First-principles data

In the lab, CsI (CsCl structure, Pm-3m) at ambient pressure shows a transverse speed of sound of 1.267 km/s (polycrystal, derived from elastic constants and density, VRH average) and a Debye temperature of 126 K (298 K, from elastic constants, from room-temperature elastic constants). In the lab, CsI (CsCl type, Pm-3m) at ambient pressure shows a longitudinal speed of sound of 2.225 km/s (286 K, Hill average from single-crystal constants, ultrasonic pulse). At the PET-OMAD-S (machine-learned potential) level, CsCl-type CsI (Pm-3m) (at 1 GPa) shows a longitudinal sound speed in the polycrystalline material of 2.418 km/s, a transverse wave speed cT in a polycrystalline solid of 1.391 km/s and a Debye temperature ΘD from the average sound velocity of 131.8 K.